With r²SCAN on HSE06 geometries, we obtain for substitutional Rh in Si (defect charge 0, electron spin 1/2, point symmetry close to C_3v) (remark: sensitive to the k-mesh) a total spin-up minus spin-down population of the Rh atoms of 0.22 electrons and a total spin-up minus spin-down population of the Si atoms of 0.78 electrons.